Computed values

optB86b-vdW on r2SCAN geometries predicts that dissolved Bi in MoP (P-6m2) (rich limits set by the pure elements or spontaneous vacancies, ignoring other compounds) (remark: the same calculation in r2SCAN missed its lab check) has an equilibrium activation energy of diffusion by P vacancies, from its most stable site (Mo-rich) of 4.11 eV and an equilibrium activation energy of diffusion by P vacancies, from its most stable site (P-rich) of 5.58 eV.